Computed values

formula & space group & case & functional & remark & result \\
\hline
Co2PdNi4 & R-3m & - & MACE-MPA-0 (machine-learned potential) & without LO-TO splitting & highest zone-center phonon 271 cm-1 \\
ordered Ba2AsCl0.5I0.5 & P2/m & Cl_As^0 center (site 1 of 2), 32-atom cell & DFT (r2SCAN) & - & mean outward shift of the defect site's first shell of neighbours 0.170 Å; largest shift of a host atom 0.211 Å \\
Co7Cu & Fm-3m & V_Cu^0 center, 32-atom cell, Cu-rich & PET-OMat-S (machine-learned potential) & - & formation energy 1.5 eV \\
AgCu5Zn4(110) surface & P4/mmm & 4.2 Å film & r2SCAN+rVV10 & doubtful: the cells may differ in a second way, such as a distortion that only some of them made, so their differences needn't come from the stated change & density of states within about 0.2 eV of the Fermi level 0.397 states/eV per atom \\
SrSbS2I & P21/m & (010) surface, 15.7 Å film & hybrid DFT (HSE06) & doubtful: it includes the strain energy of another functional's geometry & surface energy 0.1 J/m2 \\
Fe2Ir(001) surface & Cmcm & 4.0 Å film & DFT (r2SCAN) & not the ground state & calculated band gap 0.0 eV \\
YIrAl4Si2 & P4/mmm & Ni substituting for Ir, 1 in 4 & hybrid DFT (HSE06) & doubtful: it includes the strain energy of another functional's geometry & substitution energy 1.6 eV \\
Zr4TiN5 & I4/m & - & HSE03 & - & density of states within about 0.2 eV of the Fermi level 0.351 states/eV per atom \\
SrTl2O2 & R-3m & freestanding sheet, 3 layers & DFT (LDA) & - & electron affinity 3.5 eV \\
Cd4SSe3 & C2/m & (010) surface, 9.8 Å film & DFT (r2SCAN) & - & work function 5.0 eV \\
In5Ga2As7 & P1 & Te_As center (site 7 of 7), 1 in 14 & hybrid DFT (HSE06) & - & calculated widest gap near the Fermi level 0.367 eV; calculated gap between filled and empty levels 0.000 eV \\
RuCuAl2 & Fm-3m & (110) surface, 10.5 Å film & r2SCAN+SOC & - & density of states within about 0.2 eV of the Fermi level 0.400 states/eV per atom \\